Calculated properties

r²SCAN gives dissolved Ir in RuSi in Pm-3m (rich limits set by the pure elements or spontaneous vacancies, ignoring other compounds) (remark: this method missed its lab check; this route is in doubt) an equilibrium activation energy for diffusion by the Ru vacancy mechanism, relative to its most stable site (Ru-rich limit) of 4.85 eV, an equilibrium activation energy for diffusion by the Si vacancy mechanism, relative to its most stable site (Ru-rich limit) of 5.00 eV, an equilibrium activation energy for diffusion by the Ru vacancy mechanism, relative to its most stable site (Si-rich limit) of 4.58 eV and an equilibrium activation energy for diffusion by the Si vacancy mechanism, relative to its most stable site (Si-rich limit) of 5.81 eV. r²SCAN predicts that dissolved V in RuAl in Pm-3m (rich limits set by the pure elements or spontaneous vacancies, ignoring other compounds) (remark: this method missed its lab check; this route is in doubt) has an equilibrium activation energy for diffusion by the Ru vacancy mechanism, relative to its most stable site (Ru-rich limit) of 5.44 eV, an equilibrium activation energy for diffusion by the Al vacancy mechanism, relative to its most stable site (Ru-rich limit) of 6.07 eV, an equilibrium activation energy for diffusion by the Ru vacancy mechanism, relative to its most stable site (Al-rich limit) of 1.83 eV and an equilibrium activation energy for diffusion by the Al vacancy mechanism, relative to its most stable site (Al-rich limit) of 8.15 eV. r²SCAN predicts that Pd impurity in Ru2Al3 in I4/mmm (chemical-potential range limited by precipitation of the pure elements or by vacancies forming spontaneously, without other compounds as competing phases) (remark: this method missed its lab check; this route is in doubt) has an equilibrium activation energy for diffusion by the Ru vacancy mechanism, relative to its most stable site (Ru-rich limit) of 5.81 eV, an equilibrium activation energy for diffusion by the Al vacancy mechanism, relative to its most stable site (Ru-rich limit) of 3.72 eV, an equilibrium activation energy for diffusion by the Ru vacancy mechanism, relative to its most stable site (Al-rich limit) of 3.90 eV and an equilibrium activation energy for diffusion by the Al vacancy mechanism, relative to its most stable site (Al-rich limit) of 8.19 eV. PBEsol on r2SCAN geometries predicts that Ca impurity in RuTi in Pm-3m (chemical-potential range limited by precipitation of the pure elements or by vacancies forming spontaneously, without other compounds as competing phases) (remark: the same calculation in r2SCAN missed its lab check; may not be converged with the cell's size; this route is in doubt) has an equilibrium activation energy for diffusion by the Ru vacancy mechanism, relative to its most stable site (Ru-rich limit) of 9.77 eV, an equilibrium activation energy for diffusion by the Ti vacancy mechanism, relative to its most stable site (Ru-rich limit) of 4.86 eV, an equilibrium activation energy for diffusion by the Ru vacancy mechanism, relative to its most stable site (Ti-rich limit) of 5.24 eV and an equilibrium activation energy for diffusion by the Ti vacancy mechanism, relative to its most stable site (Ti-rich limit) of 6.37 eV.